Simulation summary

compound & space group & theory & formation enthalpy [eV per atom] \\
\hline
AgCd$_{4}$ScB$_{4}$F$_{28}$ & P$\bar{1}$ & HSEsol & -2.54 \\
Ba2N & R-3m & r2SCAN+rVV10 & -0.64 \\
Ce$_{6}$CsO$_{12}$ & P$\bar{3}$m1 & r²SCAN & -3.54 \\
Os$_{4}$ThNa$_{2}$Si$_{2}$P$_{2}$ & I4/mmm & r²SCAN & -0.59 \\
Cs3Ti12Al2Sb6 & C2/m & r2SCAN+rVV10 & -0.44 \\
InNaGeO$_{4}$ & Pnma & r²SCAN & -1.93 \\
Ti$_{3}$Zn$_{2}$O$_{8}$ & P4$_{3}$32 & HSE & -2.71 \\
tetragonal CoTaO4 & I41md & r²SCAN & -2.29 \\